DFT results

Compound, Space group, Functional, Elastic shear modulus [GPa], Young's modulus [GPa], Poisson coefficient, ρ_calc [g cm⁻³], Bulk modulus −V(∂P/∂V) [GPa], Universal elastic anisotropy index
Ti3Au4, I4/mmm, r²SCAN, 60.8, 162, 0.33, 13.1, 160, 2.0
Ba₄Cr₂TaS₉, P321, r²SCAN, 30.4, 76.8, 0.26, 4.82, 52.9, 0.19
Ti₇SiN₈, Fm3̄m, r²SCAN, 177, 441, 0.25, 5.32, 290, 0.26
TmZrSb, I4/mmm, r²SCAN, 43.2, 111, 0.28, 8.57, 82.8, 0.60
Mg₂RhAg, P4/mmm, r²SCAN, 43.1, 112, 0.30, 6.61, 89.2, 1.5
Ag₂MnGeTe₄, Pmn2₁, r²SCAN+rVV10, 13.0, 35.4, 0.37, 5.77, 44.2, 0.31
Ti7Zn2In3, Fmmm, r²SCAN, 47.1, 123, 0.30, 6.29, 102, 3.7
GdMnB₄, Pbam, r²SCAN, 189, 426, 0.13, 7.18, 189, 0.13
Zr₂TiZnN, P4/mmm, r²SCAN, 84.4, 214, 0.27, 6.34, 153, 0.38
NbCr, Pm3̄m, r²SCAN, 56.5, 153, 0.36, 8.03, 179, 1.4
Zr₃Fe₃CuGe₂, P6̄2m, r²SCAN, 73.2, 186, 0.27, 7.39, 137, 0.52
Sr3InCrO6, R-3c, r²SCAN+U, 69.4, 174, 0.26, 5.76, 119, 0.30